Computed values

PET-OMAD-S (machine-learned potential) predicts that B6N3SbP2 in P31m (remark: doubtful: the cell and its end members may not have kept one structure) has an energy of mixing from B2NP and B2NSb in the P3m1 structure of 28.80 meV/atom.